First-principles data

| compound | space group | system | theory | remark | result |
|---|---|---|---|---|---|
| zinc-blende ZnS | - | interstitial platinum diffusion, path: the lowest for long-range travel, charge 0 | r2SCAN | not checked against measurements | migration barrier at a hydrostatic volume change of -1.5% 1.046 eV; migration barrier at a hydrostatic volume change of +1.5% 1.098 eV; migration barrier at -2% biaxial strain in the (001) plane in the most favourable orientation 1.182 eV; migration barrier at +2% biaxial strain in the (001) plane in the most favourable orientation 1.145 eV; migration barrier at -1% strain under uniaxial stress along [110] in the most favourable orientation 1.070 eV; migration barrier at +1% strain under uniaxial stress along [110] in the most favourable orientation 1.044 eV |
| Si<sub>2</sub>N<sub>2</sub>O | Cmc2<sub>1</sub> | interstitial platinum diffusion, path: the lowest for long-range travel along one line, charge 0 | r2SCAN | a rival form or path lies close; not checked against measurements | migration barrier at a hydrostatic volume change of -1.5% 0.801 eV; migration barrier at a hydrostatic volume change of +1.5% 0.749 eV; migration barrier at -2% biaxial strain in the (001) plane 0.868 eV; migration barrier at +2% biaxial strain in the (001) plane 0.726 eV; migration barrier at -1% strain under uniaxial stress along [100] 0.760 eV; migration barrier at +1% strain under uniaxial stress along [100] 0.788 eV |